Simulation summary

RbCaSbCl₆ (space group P312, No. 149) by DFT (LDA) (remark: doubtful: it relaxed to a cell whose proportions differ from the given one's by over 8%) → formation energy -1.9 eV per atom
Ca2OS (space group R-3m) by RPA@r2SCAN → formation energy -2.7 eV per atom
Zn₂OS (space group I4̄2d, No. 122) by DFT-r2SCAN → formation energy -1.3 eV per atom
NbTiZnIn (space group P4mm, No. 99) by TPSS → formation energy -0.1 eV per atom
HfPdSn (space group Cmcm) by DFT-r2SCAN → formation energy -0.6 eV per atom
HfAgGa (space group P-6m2) by rev-vdW-DF2 → formation energy -0.3 eV per atom
HfTa₂W₃C₆ (space group P4mm, No. 99) by SCAN+rVV10 (remark: doubtful: it includes the strain energy of another functional's geometry) → formation energy -0.2 eV per atom
RhNiCu (space group P3m1, No. 156) by DFT-r2SCAN → formation energy 0.1 eV per atom
PbCaS2 (space group R-3m) by WC → formation energy -1.5 eV per atom
HfBi₂ (space group P4/nmm, No. 129) by SevenNet-l3i5 (machine-learned potential) → formation energy 0.0 eV per atom
CdZn₅S₆ (space group R3m, No. 160) by PET-OMat-S+D3(BJ) (machine-learned potential) → formation energy -0.8 eV per atom
Ti5Fe (space group P4/mmm) by TM → formation energy -0.1 eV per atom
BaSc₂Y (space group P4/mmm, No. 123) by rMS-RPBEl (remark: doubtful: it includes the strain energy of another functional's geometry) → formation energy 0.3 eV per atom
Ag2Pb2BrCl5 (space group Cm) by DFT-r2SCAN → formation energy -1.0 eV per atom
V₆Mn₄CoPd (space group I4/mmm, No. 139) by DFT-PBEsol → formation energy -0.2 eV per atom
MgSc₃O (space group Pm3̄m, No. 221) by SevenNet-l3i5 (machine-learned potential) → formation energy -1.4 eV per atom